AlAu7 [P2/m]
functional: SevenNet-0 (machine-learned potential)
remark: without LO-TO splitting
highest Γ-point phonon frequency: 143 cm-1

ordered Cd0.75Zn0.25S0.25Te0.75 [R3m]
functional: PET-OMat-S (machine-learned potential)
remark: without LO-TO splitting
highest Γ-point phonon frequency: 254 cm-1

MgAl2SiO6 [R-3]
functional: MACE-MPA-0 (machine-learned potential)
remark: without LO-TO splitting
highest Γ-point phonon frequency: 785 cm-1

SnPdTe3Se [P3m1]
functional: PBEsol
remark: without LO-TO splitting
highest Γ-point phonon frequency: 180 cm-1

Pb2ErSbO6 [Fm-3m]
functional: MACE-MPA-0 (machine-learned potential)
remark: without LO-TO splitting
highest Γ-point phonon frequency: 761 cm-1

ordered Sn0.5Ge0.3Si0.2 [Imm2]
functional: PET-MAD-S 1.6 (machine-learned potential)
remark: without LO-TO splitting
highest Γ-point phonon frequency: 341 cm-1

titanium monosilicide [Cmmm]
functional: PBEsol
remark: without LO-TO splitting
highest Γ-point phonon frequency: 365 cm-1

Ca2RuTaO6 [C2/m]
functional: MACE-MPA-0 (machine-learned potential)
remark: without LO-TO splitting
highest Γ-point phonon frequency: 757 cm-1

Ba3Al2Ge2 [Immm]
functional: r²SCAN
remark: without LO-TO splitting
highest Γ-point phonon frequency: 360 cm-1

In3As2Sb [Immm]
functional: HSE06
remark: without LO-TO splitting
highest Γ-point phonon frequency: 165 cm-1

TiMoMgC [P63mc]
functional: HSE06
remark: without LO-TO splitting
highest Γ-point phonon frequency: 684 cm-1

C2N2O3 [Pnma]
functional: HSE06+D3(BJ)
remark: without LO-TO splitting
highest Γ-point phonon frequency: 2348 cm-1

Co2PtPd [P4/mmm]
functional: LDA
remark: without LO-TO splitting
highest Γ-point phonon frequency: 269 cm-1

Zn2VSe4 [I-4]
functional: MACE-MPA-0 (machine-learned potential)
remark: without LO-TO splitting
highest Γ-point phonon frequency: 276 cm-1

Ba2TaPbO6 [P4/mmm]
functional: MACE-MPA-0 (machine-learned potential)
remark: without LO-TO splitting
highest Γ-point phonon frequency: 689 cm-1

Cs2SO3 [P-3m1]
functional: PET-OMAD-S (machine-learned potential)
remark: without LO-TO splitting
highest Γ-point phonon frequency: 927 cm-1

ZrRhAl5 [P4/mmm]
functional: SevenNet-l3i5 (machine-learned potential)
remark: without LO-TO splitting
highest Γ-point phonon frequency: 332 cm-1

Ti3SbO2 [P-3m1]
functional: MACE-MPA-0 (machine-learned potential)
remark: without LO-TO splitting
highest Γ-point phonon frequency: 354 cm-1

Sc2Rh4Cu2B [I4/mmm]
functional: MACE-MPA-0 (machine-learned potential)
remark: without LO-TO splitting
highest Γ-point phonon frequency: 553 cm-1

Ru2Pt7 [P-31m]
functional: PBEsol
remark: without LO-TO splitting
highest Γ-point phonon frequency: 197 cm-1

TiPt3Al5 [Imm2]
functional: PET-OMAD-S (machine-learned potential)
remark: without LO-TO splitting
highest Γ-point phonon frequency: 317 cm-1

Li7Pt2 [P-31m]
functional: PBEsol
remark: without LO-TO splitting
highest Γ-point phonon frequency: 441 cm-1

BaCaV2O7 [C2]
functional: PBEsol
remark: without LO-TO splitting
highest Γ-point phonon frequency: 902 cm-1

FeCoPtMn5 [Pmm2]
functional: PET-OMat-S (machine-learned potential)
remark: without LO-TO splitting
highest Γ-point phonon frequency: 253 cm-1

LaRhTl4Si2 [P4/mmm]
functional: HSE06
remark: without LO-TO splitting
highest Γ-point phonon frequency: 475 cm-1

Mn2CoZnC [P4/mmm]
functional: PET-OMat-S (machine-learned potential)
remark: without LO-TO splitting
highest Γ-point phonon frequency: 664 cm-1

rocksalt zirconium nitride
functional: LDA
remark: without LO-TO splitting
highest Γ-point phonon frequency: 511 cm-1

cobalt metagermanate [Cmcm]
functional: CHGNet 0.3.0 (machine-learned potential)
remark: not the ground state; without LO-TO splitting
highest Γ-point phonon frequency: 611 cm-1

FeCo2Pd [P4/mmm]
functional: EAM (force field)
remark: without LO-TO splitting
highest Γ-point phonon frequency: 268 cm-1

Ba2GaNbO6 [P4/mmm]
functional: MACE-MPA-0 (machine-learned potential)
remark: without LO-TO splitting
highest Γ-point phonon frequency: 652 cm-1

KAlSe2 [I4/mcm]
functional: PBEsol
remark: without LO-TO splitting
highest Γ-point phonon frequency: 398 cm-1

HfTiVN4 [Cmc21]
functional: PBEsol
remark: without LO-TO splitting
highest Γ-point phonon frequency: 735 cm-1